DFT results

crystal  space group  functional  remark  energy of mixing from KH2OBr3 and KH2OCl3 in the Pc structure [meV/atom]
KH2OBrCl2  No. 7  RPBE  doubtful: it includes the strain energy of another functional's geometry  -58.92